{"formula": "SrAuSi", "sg": "I-4m2", "xc": "DFT-LDA", "remark": "doubtful: it includes the strain energy of another functional's geometry", "ΔE_f [eV per atom]": -0.6}
{"formula": "InSbSSe2", "sg": "P3m1", "xc": "r2SCAN+D3(BJ)", "ΔE_f [eV per atom]": -0.5}
{"formula": "Y2Sc2Sn2N", "sg": "I4/mmm", "xc": "PET-OMat-S (machine-learned potential)", "ΔE_f [eV per atom]": -1.1}
{"formula": "Li2BaMg2Ge2", "sg": "R-3m", "xc": "DFT (PBEsol)", "ΔE_f [eV per atom]": -0.5}
{"formula": "TaMoRu3Co3", "sg": "P4mm", "xc": "SevenNet-0 (machine-learned potential)", "ΔE_f [eV per atom]": -0.1}
{"formula": "YAlPAs", "sg": "P3m1", "xc": "r2SCAN+rVV10+SOC", "remark": "doubtful: it includes the strain energy of another functional's geometry", "ΔE_f [eV per atom]": -0.8}
{"formula": "Mg2SnO4", "sg": "Pbam", "xc": "HSE06 hybrid DFT", "remark": "doubtful: it includes the strain energy of another functional's geometry", "ΔE_f [eV per atom]": -2.3}
{"formula": "PtPd3", "sg": "I4/mmm", "xc": "RPA@r2SCAN", "ΔE_f [eV per atom]": 0.0}
{"formula": "CaWO4", "sg": "P2/c", "xc": "DFT (PBEsol)", "ΔE_f [eV per atom]": -2.7, "measured": "CaWO4 (I41/a): formation enthalpy = -381.5 kcal/mol (298 K, hydrogen reduction equilibrium)"}
{"formula": "BaGa4Al3", "sg": "P4/mmm", "xc": "r2SCAN meta-GGA", "ΔE_f [eV per atom]": -0.3}
{"formula": "Ba2SbH", "sg": "P4/nmm", "xc": "HSE06 hybrid DFT", "remark": "doubtful: it includes the strain energy of another functional's geometry", "ΔE_f [eV per atom]": -1.0}
{"formula": "NbIr", "sg": "Cmmm", "xc": "r2SCAN meta-GGA", "ΔE_f [eV per atom]": -0.6}